Calculated properties

CuMo$_{17}$N$_{36}$ in R3m / DFT (r2SCAN) / cell volume per atom: 9.5 Å^3/atom
Ba$_8$Sr$_7$Bi$_8$PdIn$_8$O$_{48}$ in P1 / B3LYP / cell volume per atom: 15.1 Å^3/atom
Nb$_3$VS$_6$ in P6$_3$22 / r2SCAN+rVV10 / cell volume per atom: 17.6 Å^3/atom
Cu$_{15}$AuAl$_{16}$Se$_{24}$S$_8$ in P1 / B3LYP / cell volume per atom: 22.1 Å^3/atom
In$_5$SnSb$_3$Te in C222$_1$ / r2SCAN+rVV10 / cell volume per atom: 35.1 Å^3/atom
NaCuIn$_2$Te$_4$ in I$\bar{4}$ / r2SCAN+rVV10 / cell volume per atom: 33.4 Å^3/atom
KGaTe2 in I-42d / DFT (r2SCAN) / cell volume per atom: 36.4 Å^3/atom
Ni$_8$Ge in I4/mmm / DFT (r2SCAN) / cell volume per atom: 10.8 Å^3/atom
NaTlBi in Pnma / r2SCAN+rVV10 / cell volume per atom: 29.5 Å^3/atom
Mg$_2$Zn$_2$Te$_3$Se in C2 / r2SCAN+rVV10 / cell volume per atom: 28.9 Å^3/atom
Mg4Hf12N15H in I4/mmm, no spin / DFT (r2SCAN) / cell volume per atom: 11.3 Å^3/atom
AgPbSbTe3 in P3m1 / r2SCAN+rVV10 / cell volume per atom: 30.1 Å^3/atom
NiAg$_{40}$Au$_{15}$ in P1 / DFT (r2SCAN) / cell volume per atom: 17.3 Å^3/atom
Co$_5$Pt$_2$ in C2/m / DFT (r2SCAN) / cell volume per atom: 12.3 Å^3/atom
Ba2ReN3 in Cmce / DFT (r2SCAN) / cell volume per atom: 19.4 Å^3/atom
PrCuAsO in P4/nmm / hybrid DFT (HSE06) / cell volume per atom: 17.8 Å^3/atom